First-principles data

Crystal	Symmetry	Case	Theory	Lowest optical phonon frequency at Γ (imaginary shown as negative) [cm^-1]
Li₄RaSb₂	No. 166	(0001)-plane biaxial strain: +1%, cell clamped out of plane	DFT (r2SCAN)	59.29
BaLaZn₃In	No. 156	-	MACE-MPA-0 (machine-learned potential)	55.22